Simulation summary

crystal & symmetry & case & functional & remark & ballistic Landauer conductance [G₀] & ballistic conductance normalised to cross-sectional area [×10¹⁵ S/m²] & ballistic conductance per unit area normalised by its bulk value & conductivity relative to bulk at the same constant relaxation time & percentage of ballistic conductance carried by majority-spin electrons [%] \\
\hline
Ru & P6₃/mmc & free-standing [0001] nanowire (d = 1.22 nm), 37 atoms/cell, 300 K, I ∥ wire axis & PBEsol on rescaled r²SCAN geometries & not checked against measurements; functionals differ widely on its moments; the k-mesh may miscount a channel; another spin state competes & 11.1 & 0.739 & 0.436 & 0.112 & 51 \\